First-principles data

At the DFT-r2SCAN level, Co62B26Si12 glass (remark: a learned potential made the glass) shows a mass density ρ_m of 7.56 g/cc. According to DFT-r2SCAN, W50B26Ta24 glass (remark: a learned potential made the glass) has a harmonic phonon specific heat at 100 K of 0.0991 J g⁻¹ K⁻¹, a harmonic phonon specific heat at 150 K of 0.123 J g⁻¹ K⁻¹, a harmonic phonon specific heat at 200 K of 0.138 J g⁻¹ K⁻¹, a harmonic phonon specific heat at 250 K of 0.149 J g⁻¹ K⁻¹, a harmonic phonon specific heat at 300 K of 0.156 J g⁻¹ K⁻¹ and a harmonic phonon specific heat at 400 K of 0.165 J g⁻¹ K⁻¹. According to DFT-r2SCAN, amorphous 18HfO2–7TiO2–75TeO2 (mol%) (remark: a learned potential made the glass) has a dielectric constant κ (static) of 18.949. At the DFT-r2SCAN level, amorphous Fe42Co31Mo15Ta12 (remark: a learned potential made the glass; some cells are partly ordered) shows a harmonic phonon specific heat at 100 K of 0.188 J g⁻¹ K⁻¹, a harmonic phonon specific heat at 150 K of 0.245 J g⁻¹ K⁻¹, a harmonic phonon specific heat at 200 K of 0.273 J g⁻¹ K⁻¹, a harmonic phonon specific heat at 250 K of 0.288 J g⁻¹ K⁻¹, a harmonic phonon specific heat at 300 K of 0.297 J g⁻¹ K⁻¹ and a harmonic phonon specific heat at 400 K of 0.306 J g⁻¹ K⁻¹. At the r²SCAN+rVV10 level, amorphous Si0.53Mg0.47O0.642N0.592 (remark: a learned potential made the glass) shows a dens. of 2.894 g/cc, a Young's modulus E of 152.958 GPa, a mean cationic coordination number ⟨CN⟩ of 4.295, an average bond length d_avg of 1.887 Å and a per-atom formation energy of -2.061 eV/atom. According to r²SCAN+rVV10, amorphous Zr65Ti35 oxide (remark: a learned potential made the glass; this method failed its lab check; its conductivities tend to be low) has an Allen–Feldman thermal conductivity κ_AF at T = 600 K of 1.26 W/(m K). According to r²SCAN+rVV10, amorphous Si71La19Sr10 oxide (remark: a learned potential made the glass) has a harmonic phonon specific heat at 500 K of 0.683 J g⁻¹ K⁻¹ and a harmonic phonon specific heat at 600 K of 0.721 J g⁻¹ K⁻¹. According to r²SCAN+rVV10, amorphous 64HfO2–36BaO (mol%) (remark: a learned potential made the glass) has a dens. of 7.695 g/cc, a Young's modulus E of 89.048 GPa, a mean cationic coordination number ⟨CN⟩ of 6.480, an average bond length d_avg of 2.367 Å and a per-atom formation energy of -3.586 eV/atom. At the r²SCAN+rVV10 level, amorphous 40.8Nb2O5–25.4ZrO2–33.8TeO2 (mol%) (remark: a learned potential made the glass) shows a dens. of 4.861 g/cc, a Young's modulus E of 72.907 GPa, a mean cationic coordination number ⟨CN⟩ of 5.376, an average bond length d_avg of 1.997 Å and a per-atom formation energy of -2.593 eV/atom. According to r²SCAN+rVV10, amorphous C95H5 (density 3.084 g/cm³) (remark: a learned potential made the glass; the glass is under strong stress) has an amorphous limit of thermal conductivity (Cahill–Pohl) at 300 K of 1.9 W/(m K), a high-temperature minimum thermal conductivity (Cahill model) of 5.9 W/(m K), a longitudinal sound velocity of 15.7 km s⁻¹ and a S-wave velocity of 9.93 km s⁻¹. According to r²SCAN+rVV10, amorphous Ge33As9Te58 (remark: a learned potential made the glass; this method failed its lab check; its conductivities tend to be low) has an Allen–Feldman thermal conductivity κ_AF at T = 600 K of 0.145 W/(m K). According to r²SCAN+rVV10, amorphous C51Si40N9 (density 2.881 g/cm³) (remark: a learned potential made the glass) has a harmonic phonon specific heat at 100 K of 0.150 J g⁻¹ K⁻¹, a harmonic phonon specific heat at 150 K of 0.313 J g⁻¹ K⁻¹, a harmonic phonon specific heat at 200 K of 0.472 J g⁻¹ K⁻¹, a harmonic phonon specific heat at 250 K of 0.613 J g⁻¹ K⁻¹, a harmonic phonon specific heat at 300 K of 0.733 J g⁻¹ K⁻¹ and a harmonic phonon specific heat at 400 K of 0.910 J g⁻¹ K⁻¹.